Simulation summary

Y5Sn2Te5 [I4/mmm] by PBEsol -> ρ_calc 6.45 g cm⁻³, energy above the convex hull of competing phases 22 meV/atom, density of states at the Fermi level 0.35 per eV per atom
Na2CdBr4 [Pbam] by r²SCAN+rVV10 -> ρ_calc 4.17 g cm⁻³, energy above the convex hull of competing phases 17 meV/atom, energy of cohesion 2.82 eV per atom
Ca2La(O2)2F3 [Cmcm] by r2SCAN -> ρ_calc 4.22 g cm⁻³, energy of cohesion 5.30 eV per atom
ZrMo6S8 [P-1] by r2SCAN -> ρ_calc 5.34 g cm⁻³, energy above the convex hull of competing phases -36 meV/atom, energy of cohesion 5.19 eV per atom
LiAg2SbSeS3 [Pc] by r2SCAN -> ρ_calc 4.46 g cm⁻³, energy above the convex hull of competing phases 19 meV/atom, energy of cohesion 3.10 eV per atom
cubic GaV4S8 by r2SCAN -> ρ_calc 3.85 g cm⁻³, energy above the convex hull of competing phases -19 meV/atom, energy of cohesion 4.61 eV per atom, density of states at the Fermi level 0.21 per eV per atom
Ga [R-3m] by r2SCAN -> ρ_calc 6.26 g cm⁻³, energy of cohesion 2.74 eV per atom, density of states at the Fermi level 0.32 per eV per atom; vs lab value: Ga (complex, Cmce): density = 5.91 g/cm³ (298 K); Ga (phase not stated): cohesive energy = 66 kcal/mol, or 2.86 eV per atom (heat of vaporization to atoms)
HfTi2TaN4 [P4/mmm] by r2SCAN -> ρ_calc 10.23 g cm⁻³, energy above the convex hull of competing phases 103 meV/atom, energy of cohesion 7.04 eV per atom, density of states at the Fermi level 0.41 per eV per atom
BiAsSe2S [R3m] by rev-vdW-DF2 -> ρ_calc 6.30 g cm⁻³, energy above the convex hull of competing phases 32 meV/atom
Li2LaSe2 [P-3m1] by r²SCAN+rVV10 -> ρ_calc 4.68 g cm⁻³, energy above the convex hull of competing phases 13 meV/atom, energy of cohesion 4.32 eV per atom, density of states at the Fermi level 0.20 per eV per atom
Cu3MoO6 [P1] by r²SCAN+U -> ρ_calc 5.76 g cm⁻³, energy above the convex hull of competing phases 88 meV/atom
Ta7W [Pm-3] by revTPSS -> ρ_calc 16.95 g cm⁻³, density of states at the Fermi level 1.23 per eV per atom
Hf2TiO6 [C2/c] by r2SCAN -> ρ_calc 8.18 g cm⁻³, energy above the convex hull of competing phases 47 meV/atom
Ca2MgZn [Fm-3m] by r2SCAN -> ρ_calc 2.55 g cm⁻³, energy above the convex hull of competing phases 66 meV/atom, density of states at the Fermi level 0.70 per eV per atom
Ni2Cu5Al [P4/mmm] by r2SCAN -> ρ_calc 8.42 g cm⁻³, energy above the convex hull of competing phases 39 meV/atom, energy of cohesion 4.20 eV per atom, density of states at the Fermi level 0.28 per eV per atom
V4P7 [P-4m2] by r2SCAN -> ρ_calc 4.66 g cm⁻³, energy above the convex hull of competing phases 196 meV/atom, energy of cohesion 4.36 eV per atom, density of states at the Fermi level 0.24 per eV per atom
iridium pernitride [P21/c] by r2SCAN -> ρ_calc 13.31 g cm⁻³, energy above the convex hull of competing phases 323 meV/atom, energy of cohesion 5.26 eV per atom
LaAgCd10 [I41/amd] by r2SCAN -> ρ_calc 8.55 g cm⁻³, energy above the convex hull of competing phases 30 meV/atom, energy of cohesion 1.64 eV per atom, density of states at the Fermi level 0.23 per eV per atom
Cu2Si2As3P [Pmn21] by r2SCAN -> ρ_calc 4.67 g cm⁻³, energy above the convex hull of competing phases 57 meV/atom, energy of cohesion 3.71 eV per atom, density of states at the Fermi level 0.45 per eV per atom
LiAg2AsTeS3 [Pmn21] by r2SCAN -> ρ_calc 4.48 g cm⁻³, energy above the convex hull of competing phases 80 meV/atom, energy of cohesion 3.00 eV per atom
La3GaO6 [Cmc21] by r2SCAN -> ρ_calc 6.12 g cm⁻³, energy above the convex hull of competing phases -6 meV/atom, energy of cohesion 6.51 eV per atom
KSc2ZrO2N2 [R-3m] by r²SCAN+rVV10 -> ρ_calc 4.63 g cm⁻³, energy above the convex hull of competing phases 20 meV/atom, energy of cohesion 6.44 eV per atom, density of states at the Fermi level 0.12 per eV per atom
InMoS2 [P-6m2] by LDA -> ρ_calc 5.98 g cm⁻³, energy above the convex hull of competing phases 53 meV/atom, density of states at the Fermi level 0.36 per eV per atom
HfPtZn2 [Fm-3m] by r2SCAN -> ρ_calc 13.69 g cm⁻³, energy above the convex hull of competing phases 179 meV/atom, energy of cohesion 4.28 eV per atom, density of states at the Fermi level 0.31 per eV per atom
La4Mg [I4/mmm] by r2SCAN -> ρ_calc 5.37 g cm⁻³, energy above the convex hull of competing phases -14 meV/atom, energy of cohesion 3.55 eV per atom, density of states at the Fermi level 0.90 per eV per atom
In2O3 [Pbcn] by r2SCAN -> ρ_calc 7.47 g cm⁻³, energy above the convex hull of competing phases 39 meV/atom, energy of cohesion 4.48 eV per atom; vs lab value: In2O3 (Ia-3): density = 7.12 g/cm³ (bulk); In2O3 (cubic, Ia-3): cohesive energy = 2152 kJ/mol (atomization energy at 0 K)
AgSbTe3 [R3m] by r²SCAN+D4 -> ρ_calc 7.20 g cm⁻³, energy above the convex hull of competing phases 64 meV/atom, density of states at the Fermi level 0.66 per eV per atom
Cu3SeS2 [Imm2] by r2SCAN -> ρ_calc 5.09 g cm⁻³, energy above the convex hull of competing phases 16 meV/atom, energy of cohesion 3.60 eV per atom, density of states at the Fermi level 0.81 per eV per atom
Li3Pd2CuH9 [P4/mmm] by r2SCAN -> ρ_calc 4.16 g cm⁻³, energy above the convex hull of competing phases 40 meV/atom, energy of cohesion 2.75 eV per atom, density of states at the Fermi level 0.09 per eV per atom
Mo5NiSi2 [P-4m2] by r2SCAN -> ρ_calc 8.74 g cm⁻³, energy above the convex hull of competing phases 194 meV/atom, energy of cohesion 5.43 eV per atom, density of states at the Fermi level 0.62 per eV per atom
Mg2Ni3Ge [P63/mmc] by r²SCAN+rVV10 -> ρ_calc 6.21 g cm⁻³, energy above the convex hull of competing phases -51 meV/atom, energy of cohesion 4.08 eV per atom, density of states at the Fermi level 0.39 per eV per atom
zinc-blende beryllium telluride by r2SCAN -> ρ_calc 5.01 g cm⁻³, energy above the convex hull of competing phases -465 meV/atom, energy of cohesion 3.50 eV per atom; vs lab value: density = 5.09 g/cm³, cohesive energy = 661 kJ/mol, or 3.43 eV per atom (heats of formation)